First-principles data

- MgZnB₂O₅ (space group P1̄): HSE formation enthalpy -2.40 eV per atom